{"formula": "the reaction Ir(cod)(Cp)* → Ir(cod)* + (Cp)* on Ir(211)", "case": "cod: 1,5-cyclooctadiene", "xc": "r2SCAN+rVV10//rev-vdW-DF2", "remark": "this method puts whole depositions too far uphill; an adsorbate's ring lies on the surface, and has nearly left its metal", "ΔE of reaction with adsorbates at infinite separation [eV]": -2.07}
{"formula": "the reaction Si2H6* → SiH3SiH2* + H* on Mo(110) precovered with 7.1 F per nm²", "case": "1.12 nm² cell", "xc": "rev-vdW-DF2", "remark": "not checked against measurements; the layer rearranges into a higher form than its reference, and a lower one may exist; an adsorbate has partly split; an adsorbed state may be short-lived; it may split as it lands", "ΔE of reaction with adsorbates at infinite separation [eV]": -0.05}